Compound, Space group, System, Functional, Computed minimum direct band gap [eV], experiment
AgNCO, P2₁/m, -1.5% uniaxial deformation along [100], r2SCANh, 4.319, -
wurtzite AlAs, P63mc, -, GW (G0W0 from HSE06), 2.937, AlAs (F-43m): smallest direct gap = 3.0 eV (298 K)
ordered Ga₀.₅Al₀.₅S, Pnma, -, hybrid DFT (HSE06), 2.415, -
BeCuInSe3, Cm, on the lattice of BeCuGaSe3, PBE0, 2.349, -